Q: What does HSE06 give for InNbO4 (P2/c) (+2% biaxial strain in the (001) plane)?
A: The maximum distance from O to its first-shell neighbors is 2.170 angstrom and the ε⊥ (normal to the (001) plane) is -1.779 %.